First-principles data

crystal & space group & method & result & experiment \\
\hline
rhombohedral ordered Hf0.5Zr0.5O2 & R-3m & SevenNet-l3i5 (machine-learned potential) & relative total energy (I41/a phase taken as zero) 29.83 meV atom⁻¹ & - \\
AlN (aluminum nitride) & - & DFT (LDA) & calculated electronic band gap 4.07 eV & band gap = 6.1 eV (direct) \\